Calculated properties

Crystal	Space group	System	Theory	Remark	Result
AgCuAuI2Br2	P-4	2:2 superlattice	r2SCAN	-	D(E) averaged from about 0.4 eV below to about 0.4 eV above EF 0.809 states/eV per atom
ZrGe2	Fddd	-	LDA	-	D(E) averaged from about 0.4 eV below to about 0.4 eV above EF 0.367 states/eV per atom
MoCo3Pt4	I4/mmm	-	TASK	doubtful	D(E) averaged from about 0.4 eV below to about 0.4 eV above EF 0.825 states/eV per atom; spin polarization near EF -56.40 %; largest local spin magnetic moment μ_spin 2.264 Bohr magnetons
UCo2Ni2Sn	Imm2	1 + 1 superlattice	WC	-	D(E) averaged from about 0.4 eV below to about 0.4 eV above EF 1.511 states/eV per atom
Ag2BiSb	Pmma	1:1 superlattice	rSCAN	-	D(E) averaged from about 0.4 eV below to about 0.4 eV above EF 0.410 states/eV per atom
TiNiPt2Al2	Amm2	-	PBEsol	-	D(E) averaged from about 0.4 eV below to about 0.4 eV above EF 0.685 states/eV per atom
V6PdPt	Pm-3	1:1 superlattice	HSE12	-	D(E) averaged from about 0.4 eV below to about 0.4 eV above EF 0.717 states/eV per atom
VPdIr4	C2/m	-	OFR2	-	D(E) averaged from about 0.4 eV below to about 0.4 eV above EF 1.047 states/eV per atom
ordered In0.25Ga0.25Al0.5Sb	P222	-	PBEsol	-	D(E) averaged from about 0.4 eV below to about 0.4 eV above EF 0.385 states/eV per atom
Al6BiSbTe4	P4/mmm	1:1 superlattice	LDA	-	D(E) averaged from about 0.4 eV below to about 0.4 eV above EF 0.352 states/eV per atom
YNi2Ge2	P4/nmm	-	PBEsol	-	D(E) averaged from about 0.4 eV below to about 0.4 eV above EF 0.551 states/eV per atom
CsCl-type PdAl	-	-	LDA (VWN)	-	D(E) averaged from about 0.4 eV below to about 0.4 eV above EF 0.321 states/eV per atom
Hf6MnInBi	P-6	-	v2-sregTM	-	D(E) averaged from about 0.4 eV below to about 0.4 eV above EF 0.930 states/eV per atom
Ni2BC	Amm2	1:1 superlattice	HSE06	-	D(E) averaged from about 0.4 eV below to about 0.4 eV above EF 0.288 states/eV per atom; highest Gamma-point phonon wavenumber of the calculated cell 1030 cm⁻¹
Ti4CoCuAl4	P4mm	2 + 2 superlattice	GAM	-	D(E) averaged from about 0.4 eV below to about 0.4 eV above EF 0.818 states/eV per atom
ordered Ba0.5Sr0.5NiZnGe2	C222	-	HLE17	-	D(E) averaged from about 0.4 eV below to about 0.4 eV above EF 0.453 states/eV per atom
Y2SnGe	C2/m	2 + 2 superlattice	r2SCAN	-	D(E) averaged from about 0.4 eV below to about 0.4 eV above EF 0.484 states/eV per atom
CoNiSi2	P21	-	PBEsol	-	D(E) averaged from about 0.4 eV below to about 0.4 eV above EF 0.360 states/eV per atom
PdCd4Au2	P-4m2	-	rSCAN	-	D(E) averaged from about 0.4 eV below to about 0.4 eV above EF 0.320 states/eV per atom
ordered TiSe0.5S0.5	P-6m2	1:1 superlattice	HSE06	-	D(E) averaged from about 0.4 eV below to about 0.4 eV above EF 0.154 states/eV per atom
CuPtAl3	P2/c	2:2 superlattice	r2SCAN	doubtful: the k-mesh, or the interpolation on it, may be too coarse	D(E) averaged from about 0.4 eV below to about 0.4 eV above EF 0.174 states/eV per atom
NiAs-type IrSn	-	-	optB88-vdW	-	D(E) averaged from about 0.4 eV below to about 0.4 eV above EF 0.430 states/eV per atom
FeNiZn4CdAg	Pmmm	1 + 1 superlattice	LDA	-	D(E) averaged from about 0.4 eV below to about 0.4 eV above EF 0.562 states/eV per atom; spin polarization near EF -29.17 %; largest local spin magnetic moment μ_spin 2.038 Bohr magnetons
Ba8PbGeP2	P4/mmm	2:2 superlattice	SG4	-	D(E) averaged from about 0.4 eV below to about 0.4 eV above EF 0.617 states/eV per atom